Calculated properties

## RhPd₂ intermetallic in P4/nmm
r2SCAN results
V/N: 14.5 Å3/atom

## MgMnScO4 in P31m
r2SCAN+U results
density: 3.95 g/cm3
E_compound − E_competing phases: 40 meV per atom

## indium chromium bromide (InCrBr₇) in P1̄
r2SCAN+U+rVV10 results
calculated band gap: 1.89 eV

## Ni6O5F2 in R-3m
r2SCAN+U+rVV10 results
G-modulus: 57 GPa
Young's modulus of elasticity: 147 GPa